{"compound": "As on Si's site near the interface of SiO2 on Si0.75Ge0.25(001) strained to Si", "system": "3.5 Å into the Si0.75Ge0.25 from interface 1", "method": "HISS", "remark": "one site in one model; shallow levels aren't counted", "stable charge state q for EF anywhere in the Si0.75Ge0.25 band gap [e]": 1}